[HSE12s] tetragonal CsSrCl₃(100), 11.6 Å thick layer: calculated band gap Eg = 5.99 eV
[MACE-MPA-0 (machine-learned potential)] Y4AsSe3 (Pm-3m), Lu substituting for Y (next to 2 As and 4 Se), 1 in 16: substitution energy E_sub = 0.31 eV
[vdW-DF-cx] Co2Cu5 (I4/mmm), (101) surface, 10.0 Å film: electronic density of states near the Fermi level (within about 0.2 eV) = 0.704 states/eV per atom, spin polarization near the Fermi level = -51.53 %, largest single-site spin moment (m_max) = 1.820 μB
[HSE06+D3] Sn₂Pt₂S₅Se₃ (P3m1), neutral antisite Se on the Pt sublattice (Se_{Pt}) (next to 6 S), supercell size: 36 atoms: calculated maximum bandgap in the neighbourhood of the Fermi energy = 0.901 eV, calculated highest occupied to lowest unoccupied eigenvalue gap = 0.901 eV
[rVV10] CaThBr6 (Pmma) (remark: doubtful): me* = 4.14 m₀
[LDA] tetragonal BaO₂(100), 15.1 Å thick layer: E_vac − E_VBM = 3.35 eV
[mBEEF] ScOsGe(101̄0) (P6̄2m), 18.0 Å thick layer (remark: doubtful: it includes the strain energy of another functional's geometry): γ_surf = 2.23 J/m2
[HISS+SOC] Tl₂Se₅, (010)-cut slab, ≈12 Å thick, Se → Te substitution at the outermost Se sites: E_vac − E_VBM = 4.87 eV